Calculated properties

With DFT (r2SCAN), we obtain for Sb2 Sn1 Te4 (R-3m, No. 166) a net spin moment of 0.00 μ_B/atom.
With DFT (r2SCAN), we obtain for Fe12 Nd2 P7 (P-6, No. 174) (remark: 4f moments left out; the magnetic order is undecided) a net spin moment of 0.00 μ_B/atom.
With DFT (r2SCAN), we obtain for B2 Ca1 Ir1 Ru2 (Cmmm, No. 65) a net spin moment of 0.00 μ_B/atom.
With DFT (r2SCAN), we obtain for CaUPt2Ge2 (Imm2) a net spin moment of 0.00 μ_B/atom.
Calculations on Te5 Ti1 (Cmcm, No. 63) with rev-vdW-DF2 yield a net spin moment of 0.00 μ_B/atom.
Calculations on Au4 In3 Pb3 (P3m1, No. 156) with DFT (r2SCAN) yield a net spin moment of 0.00 μ_B/atom.
Calculations on As1 Be1 Ge1 P1 (Cc, No. 9) with DFT (r2SCAN) yield a net spin moment of 0.00 μ_B/atom.
With r²SCAN+rVV10, we obtain for Al1 Li1 Se2 (I-42d, No. 122) a net spin moment of 0.00 μ_B/atom.
Calculations on Bi2 O6 W1 (Aea2, No. 41) with HSEsol yield a net spin moment of 0.00 μ_B/atom.
With DFT (r2SCAN), we obtain for Pm1 Zn3 (P6_3/mmc, No. 194) (remark: 4f moments left out) a net spin moment of 0.00 μ_B/atom.
With r²SCAN+U, we obtain for Mn3 O10 Sr4 (Cmce, No. 64) a net spin moment of 0.00 μ_B/atom.
With r²SCAN+rVV10, we obtain for As4 Cd1 Si2 Zn1 (I-4, No. 82) a net spin moment of 0.00 μ_B/atom.
With DFT (r2SCAN), we obtain for TiTaN2 (P4/mmm) a net spin moment of 0.00 μ_B/atom.
With r²SCAN+rVV10, we obtain for S1 Se2 Zr2 (R-3m, No. 166) a net spin moment of 0.00 μ_B/atom.
With DFT (r2SCAN), we obtain for Al3 Ni1 Zr2 (R-3m, No. 166) a net spin moment of 0.00 μ_B/atom.
With DFT (r2SCAN), we obtain for Cu1 Sb1 Te1 (Pmn2_1, No. 31) a net spin moment of 0.00 μ_B/atom.
With r²SCAN+rVV10, we obtain for K2 Sn1 Te4 Zn1 (I-42m, No. 121) a net spin moment of 0.00 μ_B/atom.
Calculations on Ca1 O3 Sn1 (R-3, No. 148) with hybrid DFT (HSE06) yield a net spin moment of 0.00 μ_B/atom.
With r²SCAN+rVV10, we obtain for Ni1 Zn5 (P-62m, No. 189) a net spin moment of 0.00 μ_B/atom.
With r²SCAN+rVV10, we obtain for Ag2 Ge1 Te4 Tl2 (Fmm2, No. 42) a net spin moment of 0.00 μ_B/atom.
With rev-vdW-DF2, we obtain for BI3 (P63/m) a net spin moment of 0.00 μ_B/atom.
Calculations on Be1 Hg4 Se5 (I-4, No. 82) with r²SCAN+rVV10 yield a net spin moment of 0.00 μ_B/atom.
Calculations on Al1 In3 N4 (Cm, No. 8) with DFT (r2SCAN) yield a net spin moment of 0.00 μ_B/atom.
Calculations on As4 Si3 (I-42m, No. 121) with r²SCAN+rVV10 yield a net spin moment of 0.00 μ_B/atom.